Simulation summary

crystal  symmetry  case  functional  remark  result
Hf2V2C3N  #166  -  DFT-HSE06  -  density of states within about 0.2 eV of the Fermi energy 0.168 states/eV per atom; Voigt–Reuss–Hill shear modulus 206.1 GPa; VRH Young's modulus 498.6 GPa; stiffness matrix element C11 556.1 GPa; stiffness matrix element C12 158.5 GPa; stiffness matrix element C13 151.0 GPa
PuZn2  #227  -  DFT-PBEsol  -  density of states within about 0.2 eV of the Fermi energy 1.728 states/eV per atom; spin polarization near the Fermi level 70.03 %; highest spin magnetic moment among all atomic sites 4.984 μ_B
L12 Pt3Ag  #221  -  OFR2  doubtful  density of states within about 0.2 eV of the Fermi energy 0.914 states/eV per atom
Ge3SSe3Te2  P3m1  -3.6% biaxial strain in the (0001) plane, other dimensions held  HSE06+D3(BJ)  -  density of states within about 0.2 eV of the Fermi energy 0.360 states/eV per atom